{"formula": "ordered W0.25Mo0.75S2", "sg": "Imm2", "case": "uniaxial strain ε = -1.5% along [100]", "xc": "PBE+D3(BJ)", "hole eff. mass (directional harmonic avg.) [m_e]": 0.712, "strain energy [meV atom⁻¹]": 2.987, "uniaxial stress (tension positive) [GPa]": -3.572}
{"formula": "SrPbTi2O6", "sg": "Pmm2", "case": "shear strain of +4.5% between the [001] and [100] directions", "xc": "DFT (LDA)", "remark": "doubtful", "hole eff. mass (directional harmonic avg.) [m_e]": 1.006}
{"formula": "ordered Ge0.5Si0.5O2", "sg": "Fmmm", "case": "at a pressure of 16 GPa", "xc": "DFT-r2SCAN", "hole eff. mass (directional harmonic avg.) [m_e]": 1.805}
{"formula": "ordered KSn0.5Ge0.5Cl3", "sg": "Pm", "case": "(100)-plane biaxial strain: -0.75%", "xc": "DFT-r2SCAN", "remark": "doubtful", "hole eff. mass (directional harmonic avg.) [m_e]": 1.097}
{"formula": "ordered NaPbCl1.5I1.5", "sg": "P-4m2", "xc": "DFT-PBE", "hole eff. mass (directional harmonic avg.) [m_e]": 0.655}
{"formula": "YB3O6", "sg": "Ibam", "xc": "DFT-r2SCAN", "hole eff. mass (directional harmonic avg.) [m_e]": 2.275}
{"formula": "Ag2PbO2", "sg": "C2/c", "case": "-4.5% biaxial strain in the (001) plane", "xc": "DFT-PBE", "remark": "doubtful", "hole eff. mass (directional harmonic avg.) [m_e]": 1.044}
{"formula": "ordered WSe0.5Te1.5", "sg": "P-6m2", "xc": "DFT (LDA)", "remark": "doubtful", "hole eff. mass (directional harmonic avg.) [m_e]": 0.699}
{"formula": "Li3AgC2O6", "sg": "C2/m", "case": "at a pressure of 12 GPa", "xc": "DFT-PBEsol", "remark": "doubtful", "hole eff. mass (directional harmonic avg.) [m_e]": 1.409}
{"formula": "LuAgNb4O12", "sg": "P-1", "xc": "vdW-DF-C09", "remark": "doubtful", "hole eff. mass (directional harmonic avg.) [m_e]": 5.774}
{"formula": "PbNb2O6", "sg": "R3", "case": "(0001)-plane biaxial strain: +1.5%", "xc": "DFT-PBE", "remark": "doubtful", "hole eff. mass (directional harmonic avg.) [m_e]": 2.188}
{"formula": "Ba2PbZr3O9", "sg": "P4/mmm", "case": "at a pressure of 2.5 GPa", "xc": "DFT-PBEsol", "remark": "doubtful", "hole eff. mass (directional harmonic avg.) [m_e]": 1.627}
{"formula": "InGa3Al2P6", "sg": "Pm", "xc": "WC", "hole eff. mass (directional harmonic avg.) [m_e]": 0.392}
{"formula": "MgSiN2", "sg": "P3m1", "case": "at the lattice parameters of MgGeN2", "xc": "DFT-PBEsol", "remark": "doubtful", "hole eff. mass (directional harmonic avg.) [m_e]": 0.852}
{"formula": "Ta2O5", "sg": "Pmm2", "case": "+3.6% biaxial strain in the (001) plane, other dimensions held", "xc": "PW91", "hole eff. mass (directional harmonic avg.) [m_e]": 1.869}
{"formula": "ordered K1.5Na1.5Cu3As2", "sg": "Cm", "case": "(001)-plane biaxial strain: -1.5%", "xc": "PBE+D3", "hole eff. mass (directional harmonic avg.) [m_e]": 0.433}
{"formula": "kotoite-type Mg3B2O6", "case": "(010)-plane biaxial strain: -4.5%", "xc": "DFT-PBEsol", "hole eff. mass (directional harmonic avg.) [m_e]": 2.432, "strain energy [meV atom⁻¹]": 41.93, "mean in-plane stress σ_∥ (positive = tensile) [GPa]": -16.57}
{"formula": "LiNbCl6", "sg": "R-3", "xc": "DFT-PBEsol", "hole eff. mass (directional harmonic avg.) [m_e]": 1.402, "Hill-averaged shear modulus G_H [GPa]": 10.55, "polycrystalline Young's modulus (Hill) [GPa]": 25.37, "elastic stiffness coefficient c11 [GPa]": 24.85, "elastic stiffness coefficient c12 [GPa]": 4.86}
{"formula": "Ca2WMoO8", "sg": "C2", "case": "+1% biaxial strain in the (010) plane", "xc": "DFT-PBE", "hole eff. mass (directional harmonic avg.) [m_e]": 3.640, "strain energy [meV atom⁻¹]": 1.011, "mean in-plane stress σ_∥ (positive = tensile) [GPa]": 1.244}
{"formula": "ordered YGa0.5Al0.5O3", "sg": "Cm", "xc": "DFT-PBE", "remark": "doubtful", "hole eff. mass (directional harmonic avg.) [m_e]": 1.942}
{"formula": "ordered Mg0.25Zn0.75O", "sg": "P3m1", "case": "(0001) biaxial strain, ε_∥ = +2%, ε_⊥ = 0", "xc": "DFT-r2SCAN", "hole eff. mass (directional harmonic avg.) [m_e]": 0.744, "mean in-plane stress σ_∥ (positive = tensile) [GPa]": 6.181}
{"formula": "ScBi2AlO6", "sg": "R3", "case": "(0001)-plane biaxial strain: +3%", "xc": "DFT-PBE", "hole eff. mass (directional harmonic avg.) [m_e]": 2.484, "strain energy [meV atom⁻¹]": 19.09, "mean in-plane stress σ_∥ (positive = tensile) [GPa]": 7.754}
{"formula": "HfS2", "case": "two-dimensional (2D) nanosheet, under an in-plane biaxial strain of +2.25%", "xc": "MS2", "hole eff. mass (directional harmonic avg.) [m_e]": 0.280, "strain energy [meV atom⁻¹]": 10.74, "mean in-plane stress (σ_xx + σ_yy)/2 (negative in compression) [N/m]": 2.096}
{"formula": "ordered BaHf0.5Zr0.5O3", "sg": "P4/mmm", "case": "at the lattice parameters of Pb2HfZrO6", "xc": "AM05", "remark": "doubtful", "hole eff. mass (directional harmonic avg.) [m_e]": 1.200}